| Compound | System | Theory | Remark | Result |
|---|---|---|---|---|
| GaAs (F-43m) with C on 6.25% of the Ga sites (1.4×10²¹ cm⁻³) | periodic array of neutral dopants, at the undoped r2SCAN lattice, no spin-orbit coupling | LAK on r2SCAN geometries | not checked against measurements; its carriers are neither clearly free nor bound | calculated mean energy of the in-gap dopant band (majority spin, VBM = 0) 1.20 eV; calculated lower edge of the majority-spin in-gap impurity band relative to the VBM 0.51 eV; calculated majority-spin in-gap impurity band maximum above the valence band edge 1.38 eV; in-gap impurity band filling (majority spin) 65 %; fraction of the majority-spin in-gap impurity band localized on C 18 %; contribution of the atoms neighboring C to the majority-spin in-gap impurity band 34 % |
| an isolated pair of neutral Ge and Hf atoms | lowest electronic state found, spin-unrestricted | scalar-relativistic LDA | unlike r2SCAN's | number of unpaired electrons (n_α − n_β) at r = 0.35 Å 0.00; number of unpaired electrons (n_α − n_β) at r = 1.3 Å 0.00 |
| intrinsic (111) fault in a sphalerite-structure Al0.5In0.5As random alloy | without solute segregation | DFT-r2SCAN | - | normal displacement across the fault (positive for expansion) 0.024 angstrom |
| amorphous InZnO_x (In/Zn = 1/2) | In atom (with a share of the trapped electrons; neighbours O at 2.07, 2.11, 2.26 and 2.33 Å; nearest metal In at 3.05 Å; 2.78 Å from the defect) at interstitial H (charge -1; as a hydroxyl; nearest metals Zn at 2.4 Å, Zn at 2.5 Å, In at 2.6 Å, In at 2.6 Å and In at 2.8 Å) | LAK ΔSCF on r2SCAN geometries | not checked against measurements; a learned potential made the glass; it may ionize in a larger cell; metals trap two of the electrons, and in HSE06 such forms are almost never as stable as charge +1; includes a lasting rearrangement of the glass; without the cell's charged background, about 0.2 eV higher per unit of positive charge | ΔBE(In 3d) relative to the In mean in the defect-free film -0.59 eV |
| 2×1-reconstructed Si0.5Ge0.5(100) surface, one F per dimer atom | etch step (*Ge)2SiF2 + F(g) → (*Ge)SiF3 + *Ge• (F• breaking the Si-Ge back bond, from the Si side; once the site has reacted with 1 F2), initial bond lengths at one Si site: Si–F 1.58 and 1.59 Å, Si–Ge 2.37 and 2.37 Å, cell area 1.22 nm² | HSE06-D3(BJ)//r2SCAN+rVV10 | not checked against measurements; a structure isn't fully relaxed; its electronic state is in doubt; one random arrangement of the alloy | reaction energy from the separated reactants to the product -3.90 eV |
| surface reaction CH2C(CH)O_ads → CH2C(C)O_ads + H_ads on single-crystal Pt(111) | - | optB88-vdW//rev-vdW-DF2 | not checked against measurements | ΔE_rxn (species adsorbed separately) 0.06 eV |
| a-In–Ga–Zn–O with cation ratio In:Ga:Zn = 1:1:2 | O atom (neighbours Ga at 1.84 Å (which has 4 O), Zn at 1.94 Å (4 O), Zn at 1.94 Å (4 O); 2.58 Å from the defect) at an O vacancy holding one H (charge -1; as H on metal; the missing O was bonded to 1 In and 2 Zn; nearest metals Zn at 1.9 Å, Zn at 2.3 Å, Zn at 2.9 Å, In at 2.9 Å and Zn at 3.3 Å) | HSE06 ΔSCF on r2SCAN geometries | not checked against measurements; a learned potential made the glass; it may ionize in a larger cell; metals trap two of the electrons, and in HSE06 such forms are almost never as stable as charge +1; includes a lasting rearrangement of the glass; without the cell's charged background, about 0.2 eV higher per unit of positive charge | ΔBE(O 1s) relative to the O mean in the defect-free film 0.47 eV |
| a shorted capacitor of tetragonal (P4mm) PbTiO3 (001) between RuO2-ended SrRuO3(001) electrodes | 17 cation planes thick, ending in PbO, cubic perovskite SrRuO3 strained to fit the film, abrupt single-domain model, with Ba in place of all the outermost cations at its top interface, polarized away from the top interface, planes counted from the interface that the polarization points away from | r2SCAN+rVV10 | not checked against measurements | cation–anion polar displacement along the film normal in cation plane 7 0.26 angstrom; cation–anion polar displacement along the film normal in cation plane 8 0.22 angstrom; cation–anion polar displacement along the film normal in cation plane 9 0.26 angstrom; cation–anion polar displacement along the film normal in cation plane 10 0.22 angstrom; cation–anion polar displacement along the film normal in cation plane 11 0.26 angstrom; cation–anion polar displacement along the film normal in cation plane 12 0.22 angstrom |